Q: What does LAK with a full core hole on r2SCAN geometries give for an O atom (neighbours Ga at 1.82 Å (which has 4 O), Zn at 1.98 Å (5 O), Zn at 2.03 Å (4 O), In at 2.24 Å (6 O); 2.3 Å from the defect) at an O vacancy (charge +2; the missing O was bonded to 2 Ga and 2 Zn; nearest metals Ga at 2.1 Å, Zn at 2.2 Å, Zn at 2.3 Å, Ga at 2.3 Å and In at 3.4 Å) in non-crystalline InGaZnO₄ formed by cooling at 3 kelvin per picosecond (1 eV broadening, energies calibrated against the measured ZnO peak) (remark: not checked against measurements; a learned potential made the glass)?
A: The peak cross-section of the O K-edge absorption (1st of 2 peaks) is 0.97 Mb and the peak cross-section of the O K-edge absorption (2nd of 2 peaks) is 0.78 Mb.

Task: estimate the r2SCAN with half a core hole result for an O atom (of a hydroxyl; neighbours Zn at 1.92 Å (which has 4 O), Zn at 2.01 Å (4 O), In at 2.45 Å (6 O); H at 0.988 Å; 0.99 Å from the defect) at interstitial H (charge +1; as a hydroxyl; nearest metals Zn at 2.3 Å, Zn at 2.5 Å, Ga at 2.5 Å, In at 2.9 Å and Ga at 3.0 Å) in amorphous In-Ga-Zn oxide (In:Ga:Zn = 1:1:2) (1 eV broadening, energy scale calibrated to ZnO's measured peak) (remark: not checked against measurements; a learned potential made the glass).
Answer: peak cross-section of the O K-edge absorption (1st of 2 peaks) 1.54 Mb and peak cross-section of the O K-edge absorption (2nd of 2 peaks) 0.44 Mb